Computed values

When Eu2Au4GaGe3 [P-4m2] is calculated with MACE-MPA-0 (machine-learned potential), the minimum optical phonon frequency ω_min at the Γ point (imaginary modes negative) is 28.68 cm^-1.

We ran DFT (LDA) on gray As [R-3m] (under biaxial strain of -1.2% in the (0001) plane) and found that its minimum optical phonon frequency ω_min at the Γ point (imaginary modes negative) is 176.7 cm^-1.